{"compound": "CaPtAl(0 1 0) surface", "space_group": "Pbcm, orthorhombic", "system": "7.5 Å thick layer", "method": "HSE06", "remark": "doubtful: it includes the strain energy of another functional's geometry", "surface energy γ [J m-2]": 1.33}
{"compound": "SrH₄N₂(0 0 1) surface", "space_group": "I4₁/amd, tetragonal", "system": "10.9 Å thick layer", "method": "optPBE-vdW", "surface energy γ [J m-2]": 0.46}